First-principles data

Formula	Space group	System	Theory	Remark	Result
added La atom in a-Cu50Ta50	-	starting positions at the largest voids, after relaxation, mean over sites	RPBE on r²SCAN geometries	not checked against measurements; a learned potential made the glass; other atoms move most in some hops	E_sol at the TS of the minimum-barrier hop (vs. bulk La) 2.79 eV
rutile (TiO2)	-	Vac_Ti, total spin moment of 1 μB in the -1 charge state and 0 μB in the -2 charge state, with a metastable structure in the -2 charge state	DFT-HSE06	one charge is never the lowest (negative U); depends on the cell's size; such barriers missed their lab check, and real ones can be far lower	electron capture barrier E_b (classical, CCD, initial charge state q = -1) 0.01 eV; non-radiative electron-capture barrier by Marcus theory, starting from charge state -1 0.00 eV
4H-SiC	-	nearest-neighbor Mg_Si–As_Si pair, 4H polytype, charge 0, spin 1/2, on the quasi-cubic site of Si and the quasi-cubic site of Si, about C1 symmetry, nucleus: Si with 4 C at 1.85 to 1.89 Å, 1.85 Å from the atom with the most spin, the lower in isotropic coupling's size of 2 such	r²SCAN on HSE06 geometries	-	net unpaired spin inside the atomic Voronoi polyhedron 0.001 electrons
fluorosilicate glass (SiOF) with 7% F (modelled as Si36F8O68)	-	reaction Si-O + HBr → Si-Br + H-O of one molecule with one Si-O bond, mean over 3 typical bonds	rev-vdW-DF2 on r²SCAN+rVV10 geometries	the same calculation in r2SCAN+rVV10 missed its lab check on reaction energies; the glass is a bond-switching model; at some sites the attacked bond doesn't fully break	energy of reaction from the separated gas molecule and glass, negative when energetically favored 1.09 eV
hydrogen-passivated Si(100)-2×1 surface with one hydrogen atom on each dimer atom	-	etch step (*Si)2SiBr2 + Br2(g) → (*Si)SiBr3 + *SiBr (Br2 breaking the Si-Si back bond; once the site has reacted with 1 HBr), 1.18 nm² slab model	r²SCAN+rVV10	-	outward surface dipole change per cell from before to after the step, with any gas-phase product removed -0.19 e Å
GaMe3 adsorbed on fluorinated hexagonal La2O3(0001), with 15.0 F per nm²	-	coverage 0.83 per nm², intact	RPBE-D3//r²SCAN+rVV10	not checked against measurements; one of several forms of this termination; the surface is metastable, as it has a lower form	adsorption energy, negative when adsorption is favourable -0.65 eV
β-Ga2O3	#12	nearest-neighbor Vac_Ga–Zr_Ga pair, on a 4-coordinated Ga (⟨Ga–O⟩ = 1.84 Å) and a 6-coordinated Ga (⟨Ga–O⟩ = 2.00 Å), M = 1 μB (q = -1) and 0 μB (q = -2), metastable structure at q = -1, -2	HISS	one charge is never the lowest (negative U); this method missed its lab check	(-/2-) charge transition level above the VBM 2.78 eV; (-/2-) charge transition level below the CBM 2.61 eV
α-Al2O3	-	nearest-neighbor Zr_Al–Ga_Al pair, charge -1, atom: Zr with 6 O at 2.05 to 2.18 Å and 1 Ga at 2.52 Å, part of the defect	DFT-r2SCAN	-	ground-state q_Bader(Zr) 2.31 e
atomic S on the Nb(110) surface	-	1.6 S atoms/nm², most stable site	r²SCAN+rVV10 on rescaled rev-vdW-DF2 geometries	the same calculation in rev-vdW-DF2 missed its lab check on pure metals	energy of adsorption per S atom from H2S gas with release of H2 gas (negative for an exothermic process) -3.55 eV
pristine (-111) facet of m-ZrO2	-	O atom (bonded to H and O, and to Zr of the surface; donating an H bond to O) of intact adsorbed H2O2, coverage 0.75 × 10¹⁴ cm⁻²	PBEsol ΔSCF on r²SCAN+rVV10 geometries	not checked against measurements; at best metastable, as a reacted form is lower; less sure, as electrons probably drifted into a level that the hole pulls down	chemical shift ΔE_b of the O 1s photoelectron line, referred to O attached to H and a second O in gas-phase H2O2 -2.42 eV
the gas-phase abstraction IrH(CO)4 + Cl → Ir(CO)4 + HCl	-	-	r²SCAN-D4//ωB97X-D3(BJ)	the same calculation in ωB97M-V missed its lab check on activation energies; strong spin-orbit coupling is left out	H(TS) − H(separated reactants) at 298 K on the doublet (S = 1/2) surface -67.6 kJ mol⁻¹
amorphous SiO2 terminated with 2.1 OSiMe3 and 2.1 OH per nm²	-	F atom (in C2HF3O2; bonded to C; one of 3 alike) of reacted CF3COOH (turned into C3H4F3O2 (with CH3 from the slab, on Si)), coverage 0.69 × 10¹⁴ cm⁻²	PBEsol ΔSCF on r²SCAN+rVV10 geometries	not checked against measurements; one small patch, and a learned potential made the glass; the surface is metastable, as it has a lower form; other products may be lower	F 1s binding energy shift relative to F bonded to C in gas-phase CF3COOH -1.63 eV
unfunctionalized RuO2(110)	-	ordered monolayer of the sulfonic acid C8H18O3S (R-SO3H → RSO3* + H*, R = octyl, H* on a surface anion)	rev-vdW-DF2	not checked against measurements; r2SCAN+rVV10's magnetism here may be an artefact; a small difference, which magnifies errors; at one density or more, not every molecule is bonded to the surface; at one density or more, protons moved, so the layer isn't quite the equation's product; at one density or more, without spin, though the layer may be magnetic	grafting energy per additional molecule between grafting densities of 3.40 and 5.10 nm⁻² (negative = favourable) -1.4 eV
AlN	-	nearest-neighbor Sc_Al–Li_Al pair, charge -1, spin 1/2, about Cs symmetry, nucleus: N with 2 Al at 1.85 Å, 1 Sc at 2.05 Å and 1 Li at 2.29 Å, with the most spin	DD-PBE0 on HSE06 geometries	-	isotropic hyperfine parameter A_iso of ¹⁴N 20.1 MHz; dipolar hyperfine coupling T of ¹⁴N (A∥ = A_iso + 2T) 33.0 MHz; ¹⁴N nuclear quadrupole coupling constant 5.75 MHz; net unpaired spin inside the atomic Voronoi polyhedron 0.715 electrons
SiH3N(CH3)2 on the Ni-terminated (100) surface of δ-Ni2Si (axes b < a < c) bearing 5.7 Cl atoms per nm²	-	lateral cell area: 1.05 nm²	optB88-vdW//rev-vdW-DF2	the same calculation in rev-vdW-DF2 missed its lab check on clean surfaces; the layer rearranges into a higher form than its reference, and a lower one may exist; it may split as it lands; an adsorbed state may be short-lived	change in adsorption energy relative to the clean surface (positive = weaker binding) 0.46 eV
an S vacancy with added 2 F near the interface of amorphous HfO2 on monolayer WS2	-	1.5 Å into the monolayer WS2 from interface 1	HISS	one site in one model; a metastable level in HSE06; includes a wider rearrangement of the stack; the same calculation in HSE06 missed its lab check	defect level (+1/0) above the valence band edge of monolayer WS2 0.09 eV
amorphous indium gallium zinc oxide with an atomic ratio of In:Ga:Zn = 3:2:1	-	O atom (bonded to 1 In and 2 Ga; 2.87 Å from the defect) at an O vacancy holding one H (charge -1; as H on metal; the missing O was bonded to 2 In and 2 Ga; nearest metals Ga at 1.6 Å, Ga at 1.7 Å, In at 2.5 Å, In at 2.9 Å and In at 3.5 Å)	HSE06 on r²SCAN geometries	such values missed their lab check; a learned potential made the glass; metals trap two of the electrons, and in HSE06 such forms are almost never as stable as charge +1; includes a lasting rearrangement of the glass	C_Q(¹⁷O) 4.64 MHz
amorphous In-Ga mixed oxide with a molar In-to-Ga ratio of 2:1	-	In atom (bonded to 6 O; to 5 O without the defect; 3.80 Å from the defect) at an O vacancy holding one H (charge +1; as H on metal; the missing O was bonded to 2 In and 2 Ga; nearest metals In at 1.9 Å, Ga at 2.0 Å, In at 2.1 Å, Ga at 2.9 Å and Ga at 3.6 Å)	DFT-r2SCAN	such values missed their lab check, which had only other elements; a learned potential made the glass; includes a lasting rearrangement of the glass	¹¹⁵In quadrupole coupling C_Q (eQV_zz/h) 46 MHz; EFG tensor asymmetry 0.32
Al(CH3)Cl surface species on a Ni2Al3(10-11) slab with aluminum termination	-	-	rev-vdW-DF2	-	shortest Al_ads–Al_surf distance 2.56 angstrom; shortest adsorbate-to-substrate Cl–Al bond distance 2.37 angstrom; Al–C bond length in the adsorbate 1.97 angstrom; C–H bond length in the adsorbate 1.10 angstrom; Al–Cl bond length in the adsorbate 2.39 angstrom
bare Cu(111) slab	-	C atom (bonded to 3 H and C) of intact adsorbed (1,3-cyclohexadiene)(methylcyclopentadienyl)iridium, coverage 0.67 × 10¹⁴ cm⁻²	r²SCAN+rVV10	partly dissociated, with a bond stretched by over 18%	minimum bond distance r_min(C–H) 1.09 angstrom; distance from C to its farthest bonded H neighbor 1.10 angstrom; bonded C–C distance 1.49 angstrom; Δz above the uppermost heavy atom of the adsorbate-free surface 3.1 angstrom
fluorinated monoclinic HfO2(-111), with 18.3 F per nm²	-	O atom (bonded to 2 H, and to Hf of the surface; donating an H bond to F) of intact adsorbed H2O, coverage 0.76 per nm²	HSE06 ΔSCF on r²SCAN+rVV10 geometries	its lab check passed, but had no case like this; the surface is metastable, as it has a lower form; a bond of the surface opens	BE(O 1s) relative to E_vac of the surface prior to adsorption (single-line experimental calibration) 540.93 eV; O 1s core-level shift with respect to the substrate line 2.99 eV
the aqueous cleavage of the Si-B bond of SiH2(OH)-BH3⁻ (a cluster model of boron-doped silicon) by HF2⁻ with NH4⁺	-	3 further explicit waters, etchant at 1 mol/L, its parts already together, direct path with no adduct	PBE0-D3(BJ)/SMD//B3LYP-D4	this method missed its lab check; the change with temperature is unreliable	log10 of the reaction rate per bond in 1/s from the Eyring equation at 80 °C with the preassociated etchant complex at 1 M -1.0
2H-MoTe2 (space group P63/mmc) with V replacing 2% of the Mo atoms (2.6×10²⁰ cm⁻³)	-	bulk layered structure, periodically repeated neutral impurities, r2SCAN+rVV10 lattice of the pure host, spin-orbit coupling not included	LAK on r²SCAN+rVV10 geometries	the same calculation in HSE06 missed its lab check	computed band gap change of the undoped host at the same hole concentration in a jellium background 0.000 eV
interstitially incorporated H close to where an amorphous Al2O3 film meets bixbyite-phase In2O3(001)	-	site in a-Al2O3 at 0.6 Å from interface no. 2, bound to 1 O in the +1 state and to 2 Al in the -1 state	DFT-HSE06	one site in one model; shallow levels aren't counted	q (stable for all E_F in the bixbyite In2O3 gap) 1 e